Calculated properties

A surface Hf atom (bonded to 7 O; 1.6 Å below the adsorbate-free surface's top heavy atom) beside reacted HF (split into F (on Hf) and H (on O)) on HfO2(-111) (monoclinic, hydroxylated, 2.3 terminal OH nm⁻² + 2.3 bridging OH nm⁻²) (surface coverage 0.76 nm⁻²) was studied in PBEsol ΔSCF on r2SCAN+rVV10 geometries (remark: its lab check passed, but had no case like this; other products may be lower; less sure for a transition metal in a compound), where its Hf 4f7/2 relative binding energy (substrate line set to zero) equals 0.29 eV.